Simulation summary

Q: What does DFT (PBE) give for Ta2SiGe [Pmmm, orthorhombic]?
A: The energy of formation is -0.14 eV/atom.

Task: estimate the DFT-LDA result for WC-type tantalum mononitride (remark: doubtful: it includes the strain energy of another functional's geometry).
Answer: energy of formation -1.60 eV/atom
Experiment gives TaN (phase not stated) a formation enthalpy of -252.3 kJ/mol (298 K).

Q: What does DFT (PBE) give for Nb2TiC [P63/mmc]?
A: The energy of formation is -0.33 eV/atom.

Q: What does DFT (PBEsol) give for Ag2HgSiTe4 [I-42m, tetragonal]?
A: The energy of formation is -0.06 eV/atom.

Q: What does DFT (PBEsol) give for BiTlSe2 [R-3m, rhombohedral]?
A: The energy of formation is -0.42 eV/atom.

Task: estimate the MACE-MPA-0+D3(BJ) (machine-learned potential) result for Pb2SnTiO6 [P4/mmm, tetragonal].
Answer: energy of formation -2.05 eV/atom

Task: estimate the SevenNet-0 (machine-learned potential) result for Pb2SSe [P4/mmm].
Answer: energy of formation -0.55 eV/atom

Q: What does DFT-LDA give for CdSnO2 [P4/nmm, tetragonal] (remark: doubtful: it includes the strain energy of another functional's geometry)?
A: The energy of formation is -0.95 eV/atom.

Q: What does PET-OMat-S (machine-learned potential) give for Nb5C2N3 [C2/m, monoclinic]?
A: The energy of formation is -0.80 eV/atom.

Q: What does LAK give for Cd3Mg3SSe5 [P3m1] (remark: doubtful: it includes the strain energy of another functional's geometry)?
A: The energy of formation is -1.15 eV/atom.

Q: What does DFT (PBEsol) give for AgInSn2 [P-3m1, trigonal]?
A: The energy of formation is 0.03 eV/atom.

Q: What does rSCAN give for Zn2SeTe [P3m1, trigonal] (remark: doubtful: it includes the strain energy of another functional's geometry)?
A: The energy of formation is -0.66 eV/atom.

Q: What does DFT (PBE) give for Ag2PbGeSe4 [I-4, tetragonal]?
A: The energy of formation is -0.24 eV/atom.

Task: estimate the r2SCAN meta-GGA result for MgSn2ZnO4 [P4mm] (remark: doubtful: it includes the strain energy of another functional's geometry).
Answer: energy of formation -1.61 eV/atom

Q: What does MACE-MPA-0+D3(BJ) (machine-learned potential) give for Cd3Zn5O8 [Pm, monoclinic]?
A: The energy of formation is -1.40 eV/atom.

Q: What does r2SCAN+D3(BJ) give for CdHgTe2 [P-4m2, tetragonal]?
A: The energy of formation is -0.36 eV/atom.